Computed values

| Crystal | Case | Theory | Remark | Thermodynamic transition level ε(+1/0) relative to the 4H-SiC valence band maximum [eV] | Thermodynamic transition level ε(0/-1) relative to the 4H-SiC valence band maximum [eV] |
|---|---|---|---|---|---|
| Si vacancy near the interface of SiO2 on 4H-SiC(11-20) | 2.3 Å into the 4H-SiC from interface 1 | r2SCAN | one site in one model; the defect moves or rebonds away from this site; a broken-symmetry spin state; the same calculation in HSE06 missed its lab check | 1.49 | 1.82 |